crystal, space group, system, method, remark, result
Sr2TeBr2, "R-3m, No. 166", "freestanding sheet, 3 layers", HSE06+D3, -, mean distance to the nearest neighbour 3.120 Å
BaSrZnAs2, "Cmc2_1, No. 36", -, rev-vdW-DF2, -, theoretical widest gap near the Fermi level 0.361 eV; theoretical gap between filled and empty levels 0.361 eV
Ag8Sb(100) surface, "I4/mmm, No. 139", 8.7 Å film, HSE06, doubtful: it includes the strain energy of another functional's geometry, surface energy 0.80 J/m2
copper thiophosphate (Cu3PS4), "I-42m, No. 121", -, evGW0@PBEsol, -, theoretical widest gap near the Fermi level 1.797 eV; theoretical gap between filled and empty levels 1.797 eV
In3BiTe4, "I4/mmm, No. 139", -, PBEsol, -, lowest optical phonon at the zone centre (negative if imaginary) 31.79 cm⁻¹
WV2O6, "P4_2/mnm, No. 136", "Ta_{W} defect, 1 in 4", HSE06, -, density of states within about 0.4 eV of the Fermi level 0.034 states/eV per atom; spin polarisation near the Fermi level 100 %; net spin moment of the cell 15 μB; largest spin moment on one atom 1.621 μB
ScHf2Zn9, C2/m, -, SevenNet-0 (machine-learned potential), -, volume 16.5 Å³/atom
ZrTi3N4, Cmmm, "O substituting for N (next to 5 Ti and 1 Zr), 25% O", LDA, -, density of states within about 0.4 eV of the Fermi level 0.369 states/eV per atom
chalcopyrite silver aluminum sulfide, -, "Ca_{Ag} defect, 1 in 8", r²SCAN, -, lattice constant a 5.820 Å; lattice constant c 10.29 Å; mean distance from the doped site to its 4 nearest neighbours 2.707 Å; change in volume per atom 2.640 %
NaCoNi2O6(100) surface, "C2/m, No. 12", 9.3 Å film, r²SCAN+rVV10, -, theoretical band gap 0.34 eV
germanium dioxide (GeO2), "Pna2_1, No. 33", "(010) face, 14.3 Å film", r²SCAN, -, electron affinity 5.32 eV
thortveitite-type scandium disilicate, -, "Va_{Sc}⁰ defect, 33-atom cell", PBEsol, -, net spin moment of the cell 3 μB; largest spin moment on one atom 0.404 μB
GdRu3B2, "P6/mmm, No. 191", "N_{B} defect, 1 in 12", PBEsol, -, substitution energy 0.82 eV
Ni3Sn-type Mn3Sn, -, "Li_{Sn} defect, 1 in 6", r²SCAN, doubtful: the cell may not be fully relaxed, substitution energy 1.59 eV
Mg2Pt6B, "Fm-3m, No. 225", -, PET-OMat-S (machine-learned potential), -, formation energy -0.68 eV/atom
Ta3MoAsP3, Amm2, -, SevenNet-l3i5 (machine-learned potential), -, formation energy -0.79 eV/atom
Na2MgIrO4, P2/m, -, r²SCAN, -, lattice constant a 5.239 Å; lattice constant b 3.132 Å; lattice constant c 5.541 Å; β of the conventional cell 109.0 °
YbAsO4, I41/amd, -, r²SCAN, 4f levels left out, theoretical band gap 4.63 eV
Ga6N3P2As, "Pm, No. 6", "Va_{N}⁰ defect (site 3 of 3), 24-atom cell, from the pure elements", HSE06, doubtful: it includes the strain energy of another functional's geometry, formation energy 2.17 eV
ZrCo4P2(001) surface, "P4_2/mnm, No. 136", 8.7 Å film, PBEsol, -, density of states within about 0.2 eV of the Fermi level 1.177 states/eV per atom; spin polarisation near the Fermi level -28.14 %; largest spin moment on one atom 0.966 μB
HfTi3V2Si4Ge2, Pmm2, -, TM, -, volume 14.6 Å³/atom
barium disilicide (BaSi2), "P6/mmm, No. 191", "S_{i}⁰ defect, 36-atom cell, Ba-rich", r²SCAN, -, formation energy 0.59 eV
LaScRhSi2, "I-4m2, No. 119", "Sn_{Si} defect, 1 in 10", optPBE-vdW, -, density of states within about 0.4 eV of the Fermi level 0.449 states/eV per atom
LaAg2Al2, "P4/nmm, No. 129", -, HSE06, doubtful: it includes the strain energy of another functional's geometry, formation energy -0.39 eV/atom